DFT results

[ωB97X-D3(BJ)] gaseous Cu(nacnac)(CNMe), name: (N,N'-dimethyl-2,4-pentanediiminato)(methyl isocyanide)copper: net atomic charge of copper in the Hirshfeld scheme = 0.34 e, Hirshfeld charge on the N,N'-dimethyl-2,4-pentanediiminato ligand = -0.41 e, summed Hirshfeld atomic charges of the methyl isocyanide ligand = 0.06 e